NbNi₄Li₃O₈ (C2/m) (ferromagnetic order) was studied in PBE, where its lattice constant a equals 10.15 Å, its lattice constant b equals 5.996 Å, its length of lattice vector c equals 5.944 Å, its density equals 5.352 g cm⁻³, its avg. NN distance rNN equals 2.045 Å and its lattice angle β of the conventional cell equals 125.2 degrees.